Calculated properties

Compound & Symmetry & System & Functional & Remark & Result \\
\hline
Pb₃S₂Se & P3̄m1 & neutral antisite S on the Se sublattice (S_Se), 36-atom supercell, referenced to the pure elements & DFT-PBEsol & doubtful & formation energy -0.04 eV \\
Ca2SeO & P4/mmm & - & DFT-PBEsol & - & average ε_∞ 5.215; direction-averaged n(0) 2.284 \\